DFT results

Q: What does HISS give for the monoclinic TlHClBr(010) surface (No. 8) (7.5 Å film)?
A: The computed smallest direct gap is 4.551 eV.

Task: estimate the SevenNet-0 (machine-learned potential) result for the trigonal MgPbSnSe3(11-20) surface (No. 156) (8.3 Å film).
Answer: surface energy 0.2 J/m2

Q: What does DFT-PBEsol give for tetragonal RuNbO4 (No. 113) (remark: without LO-TO splitting)?
A: The top optical phonon is 812 cm-1.

Task: estimate the DFT-r2SCAN result for As_S in tetragonal Ag2CuSnS4 (No. 82) (6.25% As).
Answer: density of states within about 0.4 eV of the Fermi level 0.523 states/eV per atom

Q: What does r2SCAN+rVV10 give for the rhombohedral Sc4IrCoNi2(11-20) surface (No. 166) (11.1 Å film)?
A: The work function is 3.9 eV.

Task: estimate the mBEEF result for the (110) surface of SiSn (Pnnm) (9.8 Å film, hydrogen-capped).
Answer: electron affinity 3.8 eV

Q: What does DFT (LDA) give for TaNbS4 (C2/m) (remark: doubtful: it includes the strain energy of another functional's geometry)?
A: The energy of formation is -1.3 eV/atom.

Task: estimate the DFT-HSE06 result for FrTl2F7 (Cmmm).
Answer: computed widest gap near the Fermi level 3.765 eV and computed gap between filled and empty levels 3.765 eV

Q: What does r2SCAN+D3(BJ) give for V_Al^{×} (site 2 of 2) in monoclinic Ga6Al2NP7 (No. 8) (48-atom cell) (remark: doubtful)?
A: The net spin moment of the cell is 1 μB.

Q: What does DFT-PBEsol give for a (110)-oriented film of MgSc3Ir2 (about 9 Å thick (on the ordered crystal's own axes), with Rh for the outermost Ir)?
A: The work function is 3.7 eV.

Task: estimate the DFT-HSE06 result for monoclinic CaScCuSe3 (No. 11).
Answer: energy of formation -1.6 eV/atom

Task: estimate the PET-OMat-S (machine-learned potential) result for orthorhombic CoPt3Cu2 (No. 25).
Answer: lowest optical phonon at the zone centre (negative if imaginary) 64.06 cm⁻¹

Q: What does DFT-r2SCAN give for V_Mg^{×} in trigonal BaMgZn2Al2 (No. 164) (24-atom cell)?
A: The density of states within about 0.4 eV of the Fermi level is 0.429 states/eV per atom.

Q: What does DFT-r2SCAN give for Ag_Ni (12-fold site) in monoclinic Ca3Ni7B2 (No. 12) (1 in 21)?
A: The substitution energy is 1.1 eV.

Task: estimate the r2SCAN+D3(BJ) result for a sheet of Bi2Sb4SeTe8 (Cm) (2 layers) (remark: doubtful).
Answer: electron affinity 4.2 eV

Q: What does DFT-r2SCAN give for In_Ir in tetragonal Mn2IrRhCo2Al2 (No. 115) (1 in 4)?
A: The substitution energy is 1.7 eV.

Task: estimate the DFT-HSE06 result for a neutral Nb vacancy (site 3 of 5) in TaNb14Rh (P4/mmm) (32-atom cell, from the pure elements) (remark: doubtful: it includes the strain energy of another functional's geometry).
Answer: defect formation energy 3.3 eV

Q: What does r2SCAN+D3(BJ) give for a two-dimensional (2D) nanosheet of monoclinic HfSnSSe3 (No. 6) (3 layers)?
A: The mean distance to the nearest neighbour is 2.614 Å, the height between the outermost atoms is 15.49 Å and the mean spacing of the layers is 6.177 Å.

Q: What does MS1 give for the orthorhombic Cu2SnS3(110) surface (No. 36) (11.4 Å film)?
A: The electron affinity is 4.6 eV.

Task: estimate the SevenNet-0 (machine-learned potential) result for orthorhombic PtAuGa2 (No. 26) (remark: doubtful: it relaxed to a cell whose proportions differ from the given one's by over 8%).
Answer: bulk modulus 97 GPa

Q: What does r2SCAN+SOC give for the hexagonal Mg3Y3AuCu2(10-10) surface (No. 189) (6.4 Å film)?
A: The density of states within about 0.2 eV of the Fermi level is 0.945 states/eV per atom.

Q: What does DFT-r2SCAN give for Te_Pb^{×} (next to 3 Se and 3 Te) in rhombohedral ordered PbS0.25Se0.25Te0.5 (No. 166) (32-atom cell, from the pure elements)?
A: The defect formation energy is 2.3 eV.

Task: estimate the r2SCAN+D3(BJ) result for TiPt2Se3Te3 (P3m1).
Answer: density of states within about 0.4 eV of the Fermi level 0.387 states/eV per atom, spin polarisation near the Fermi level 37.89 % and largest spin moment on one atom 0.366 μB

Q: What does r2SCAN+SOC give for Ru_Nb^{×} in tetragonal TiNbRu6 (No. 123) (32-atom cell)?
A: The density of states within about 0.4 eV of the Fermi level is 1.113 states/eV per atom.